Calculated properties

PET-OMat-S+D3(BJ) (machine-learned potential) gives a freestanding sheet of monoclinic Ga6 S2 Se1 Te3 (space group Cm, No. 8) (1L) a formation energy of -0.4 eV/atom.
r²SCAN predicts that the As_{Si} defect (next to 1 Ge, 4 Si and 5 W) in orthorhombic Ge1 Si5 W3 (space group Fmm2, No. 42) (1/15 substitution) has a lattice constant a of 4.584 Å, a lattice constant b of 13.75 Å, a lattice constant c of 7.889 Å, a mean distance from the doped site to its 10 nearest neighbours of 2.666 Å and a change in volume per atom of 0.941 %.
SCAN0 predicts that monoclinic Au1 Ga1 Ge1 Se4 (space group C2, No. 5) has a computed band gap of 2.4 eV.
PET-OMAD-S (machine-learned potential) predicts that the Ge_{In} defect (14-fold site) in tetragonal Ag1 In4 Y5 (space group P4/mmm, No. 123) (1/16 substitution) has a substitution energy of -0.3 eV.
HSEsol predicts that the (101̄0) facet of hexagonal Ga5 Pt1 Sc3 (space group P6̄2m, No. 189) (11.4 Å thick layer) has a work function of 3.9 eV.
HSE predicts that the Ge_{B} defect (site 5 of 5) in orthorhombic B7 Mg1 (space group Imma, No. 74) (1/56 substitution) (remark: doubtful: the cell isn't fully relaxed) has a substitution energy of 4.2 eV.
r2SCAN+rVV10 predicts that the Ni_{Au} defect in orthorhombic Au1 Cu5 Zn2 (space group Pbam, No. 55) (1/4 substitution) has a substitution energy of 0.1 eV.
In experiments on undoped CdSe (P63mc), the band gap is 1.7 eV (bulk). r²SCAN gives the Si_{Se} defect in wurtzite CdSe (1/18 substitution) a computed widest gap near the Fermi level of 0.390 eV and a computed gap between filled and empty levels of 0.000 eV.
r²SCAN gives MnAgIn2SeS3 (space group Cm) a magnetic moment of 0.5 μB/atom.
mBEEF gives the Bi_{Se} defect in tetragonal Ag2 Be1 Ge1 Se4 (space group I4̄, No. 82) (1/16 substitution) (remark: doubtful: it includes the strain energy of another functional's geometry) a substitution energy of 2.0 eV.
PBEsol+DMFT predicts that the (110) facet of fluorite-type FeSi₂ (3.8 Å thick layer) has a largest lasting moment of a d shell in the paramagnet of 0.301 μB, a largest instantaneous moment of a d shell of 1.708 μB and a mass enhancement of the quasiparticles of 1.423.
r²SCAN gives the (110) surface of HfTiMoPd (space group P4mm) (6.8 Å film) a work function of 4.2 eV.